Calculated properties

2H-WSe2 (P63/mmc) with Mn on 4.17% of the W sites (6.7×10²⁰ cm⁻³), bulk layered crystal, periodic array of neutral dopants, at the undoped r2SCAN+rVV10 lattice, site symmetry mm2, no spin-orbit coupling | TASK on r2SCAN+rVV10 geometries (remark: not checked against measurements; another form is close in energy, and other methods may prefer it) | change in energy on doping of the lowest component of the split majority-spin conduction band edge: 0.012 eV | spectral weight of the lowest level arising from conduction-band-edge splitting in the majority-spin channel: 42 % | doping-induced shift of the second-lowest sublevel of the split conduction band edge (majority spin): 0.094 eV | second-lowest split CB-edge level spectral weight, majority spin: 28 % | majority-spin ΔECB of the third-lowest split conduction band edge level on doping: 0.245 eV | w3 of the split conduction band minimum (majority spin): 17 %
aqueous-phase rupture of the Si–O linkage by H3PO4 in titanium silicate modeled as the cluster Si(OH)3-OTi(OH)3, 3 further explicit waters, etchant at 1 mol/L, associative path | B3LYP-D4/C-PCM (remark: this method missed its lab check; the metal has fewer neighbors than in many solids, so may react far more easily than its film; the metal may hold too few waters; forms with a further bridge, which can be much lower, were left out) | increase in Gibbs energy at 25 °C across the pair of points setting the barrier in ωB97M-V: 59.1 kJ/mol
ordered In0.25Al0.75P (P-43m, No. 215), Cd(Al) center, an ordered alloy | HSE06 hybrid DFT (remark: a charge may not be stable; not checked against measurements) | zero-phonon line for electron capture in charge state 0: 2.09 eV | Franck-Condon shift dFC for capture of an electron by a center of charge 0: 0.17 eV | mean phonon energy Eph for capture of an electron by the 0 charge state: 34 meV | Huang–Rhys factor (lower bound) for electron capture in the 0 charge state: 4.9 | classical barrier height Eb for radiationless electron capture at defect charge 0: 5.51 eV | luminescence band maximum for radiative capture of an electron by the defect with charge 0: 1.92 eV
Si-N bond breaking in silicon nitride (modeled by the cluster Si(NH2)3-N(SiH3)2) by an aqueous etchant of HF plus H3PO4, 3 further explicit waters, etchant at 1 mol/L, its parts already together, associative path | PBE0-D3(BJ)/SMD//B3LYP-D4 (remark: this method missed its lab check; no saddle was found, so a constrained structure stands in for it) | Gibbs energy of the fifth transition state relative to the separated reactants (Si-O forms, 25 °C): -44.3 kJ/mol
(101) surface of α-cristobalite SiO2 with 4.9 Q³ silanols/nm², band of the O-H stretch of OH bonded to Si (one mode per cell) at the reacting site before the step O-Ru(C5H5)* + HCOOH → O-Ru(O2CH)* + CpH (earlier: RuCp2 binds at O-H and loses Cp as CpH), 1.6 nm² cell | DFT (PBEsol) (remark: such values missed their lab check in r2SCAN+rVV10) | harm. freq.: 3611 cm^-1
a-InZnO (In:Zn = 1:2), O atom (bonded to 1 In and 3 Zn; 3.85 Å from the defect) at interstitial H (charge -1; as H on metal; nearest metals Zn at 1.6 Å, Zn at 1.9 Å, In at 2.2 Å, Zn at 3.0 Å and In at 3.4 Å) | r2SCAN meta-GGA (remark: such values missed their lab check; a learned potential made the glass; usually not the lowest form at this charge) | ¹⁷O quadrupole coupling constant (C_Q): 1.53 MHz | quadrupole asymmetry parameter η: 0.40
ordered Hf0.5Zr0.5O2 (Pc, No. 7), Y(Hf) center, polar orthorhombic phase, Hf and Zr in alternate (001) planes, charge 0, spin 1/2, about C1 symmetry, nucleus: O with 1 Hf at 2.02 Å, 1 Zr at 2.14 Å and 1 Y at 2.43 Å, 2.36 Å from the atom with the most spin | HSE06 hybrid DFT (remark: a lower, rearranged state exists; the defect's images may have set the spin's place) | PAW-sphere p spin population of the atom: 0.281 electrons
free-standing (010) slab of polar orthorhombic (Pca21) HfO2 with 6 cation layers, polar axis c, 2×1 cell, bare, doped with 2 Al for Hf and 1 O vacancy per 53 Å² cell, dopants in the outermost cation layer at the face with the higher vacuum level before doping | one-shot HSE06 on r2SCAN+rVV10 orbitals and geometries (remark: the same calculation in r2SCAN+rVV10 missed its lab check; the doped film is only metastable with the dopants in the middle) | segregation energy relative to the film center (negative = favorable): -0.457 eV per Al
CH2OH adsorbed on Ru(0001) precovered with 1.3 dmbd per nm², 1.59 nm² cell, dmbd: 2,3-dimethylbutadiene | rev-vdW-DF2 (remark: this method missed its lab check on clean surfaces; the clean surface's cell may differ in width) | ΔE_ads relative to the clean surface (positive = weaker adsorption): 0.14 eV
Co-decorated Σ9 [1-10] (221) symmetrical tilt GB in CsCl-type NiAl (Co on Ni sites), 1.35 solute atoms per nm² | LDA + Landauer transport (remark: the same calculation in r2SCAN missed its lab check on pure metals' clean boundaries; a lower structure may exist; the solute hardly binds there; the solute's site lies off the boundary plane; what a magnetic solute adds depends strongly on the functional; the functionals differ on the solute's moment; may not be converged; its magnetic state is unsure) | spin-up RA product: 2.08 fΩ m² | specific resistance, ↓ spin channel only: 2.08 fΩ m²
amorphous 1:2:1 indium-gallium-zinc oxide, nearest metal to an H on metal at an O vacancy holding one H (charge -1; with two electrons trapped on metals) | HSE06 on r2SCAN geometries (remark: such values missed their lab check; a learned potential made the glass; some sites may ionize in a larger cell; some sites include a lasting rearrangement of the glass; most sites are probably less stable than at charge +1) | arithmetic mean of the unsigned ⁶⁷Zn quadrupole couplings C_Q (eQV_zz/h) at 9 such zinc sites: 18.6 MHz | lowest absolute value of C_Q(⁶⁷Zn) across 9 Zn-occupied sites: 7.8 MHz | maximum magnitude of the ⁶⁷Zn quadrupolar coupling constant C_Q over 9 sites where that atom is Zn: 28.6 MHz | SD (1σ) of abs(C_Q) for ⁶⁷Zn over 9 Zn sites: 6.7 MHz | mean magnitude of the nuclear quadrupole coupling constant C_Q of ⁶⁷Zn over the 5 sites bonded to 3 O and 1 H: 19.2 MHz | mean magnitude of the nuclear quadrupole coupling constant C_Q of ⁶⁷Zn over the 4 sites bonded to 4 O and 1 H: 17.7 MHz
a-InZnO (In:Zn = 1:3), O atom (bonded to 1 In and 3 Zn; 2.97 Å from the defect) at an O vacancy (charge 0; the missing O was bonded to 1 In and 3 Zn; nearest metals In at 1.7 Å, Zn at 1.8 Å, Zn at 2.1 Å, Zn at 2.5 Å and In at 3.3 Å) | HSE06 on r2SCAN geometries (remark: such values missed their lab check; a learned potential made the glass; it may ionize in a larger cell) | ¹⁷O quadrupole coupling constant (C_Q): 4.63 MHz